Sc2S2Se in Immm | r2SCAN meta-GGA | computed largest energy gap near the Fermi level 1.569 eV | computed HOMO-LUMO gap 1.569 eV
AuCu₂Zn in P4/mmm, neutral Cu on the Zn site, simulation box of 32 atoms | DFT (PBEsol) | D(E) averaged from about 0.4 eV below to about 0.4 eV above E_F 0.301 states/eV per atom
Fe₅Co₆Ge in Immm, neutral Co vacancy (next to 7 Fe and 1 Ge), 24-atom supercell, referenced to the pure elements | r2SCAN meta-GGA | defect formation energy 1.7 eV
CsRbIn₂O₂ in Cm | DSH | computed largest energy gap near the Fermi level 1.766 eV | computed HOMO-LUMO gap 1.766 eV
Pb4CdTe5 in C2/m, (100) surface, 7.7 Å film | HISS (remark: doubtful: it includes the strain energy of another functional's geometry) | surface energy γ 0.4 J m-2
HfTiC₂ in R3m, B atom occupying a C lattice site (site 7 of 8), doped with 12.5% boron | r2SCAN meta-GGA | D(E) averaged from about 0.4 eV below to about 0.4 eV above E_F 0.157 states/eV per atom
Zr₆AlAs₂, (10-10) thin film, thickness ≈ 13 Å, indices referred to the ordered cell, Hf substituted for the outermost Zr | optB88-vdW | vacuum work function 3.8 eV
Au₃GaSn in P2₁/m, (010) facet, slab thickness = 8.4 Å | HSE12s+SOC | D(E) averaged from about 0.2 eV below to about 0.2 eV above E_F 0.319 states/eV per atom
epsilon carbide (Fe₃C), neutral Fe vacancy, simulation box of 24 atoms | r2SCAN meta-GGA | D(E) averaged from about 0.4 eV below to about 0.4 eV above E_F 0.589 states/eV per atom | spin polarisation of the electronic states near the Fermi level -47.58 % | total spin moment per cell 40.31 Bohr magnetons | maximum atom-resolved spin moment 2.510 Bohr magnetons
KICl2 in C2/c, (001) surface, 8.7 Å film | sX-LDA | computed bandgap energy 3.3 eV
NaSrBi, (10-10) film, about 7 Å thick (on the ordered crystal's own axes) | EV93 | VBM depth below vacuum 2.8 eV
AgCuNiSn in P2₁/m, (010) facet, slab thickness = 6.5 Å | DFT-LDA (remark: doubtful) | D(E) averaged from about 0.2 eV below to about 0.2 eV above E_F 0.476 states/eV per atom
Sb2Se2Te in R-3m, As substituting for Se, 1 in 14 | DFT-LDA (remark: doubtful: it includes the strain energy of another functional's geometry) | substitutional energy 0.8 eV
YCuMnTe₃ in Cmcm | rVV10 | total magnetic moment per atom 0.8 μ_B/atom
Hf₄Nb₂C₃N₃ in P2/m, neutral Hf on the Nb site (next to 4 C and 2 N), simulation box of 24 atoms | DFT (PBEsol) | D(E) averaged from about 0.4 eV below to about 0.4 eV above E_F 0.284 states/eV per atom
TiTaNb₃ in P-1 | r2SCAN+SOC | D(E) averaged from about 0.4 eV below to about 0.4 eV above E_F 1.352 states/eV per atom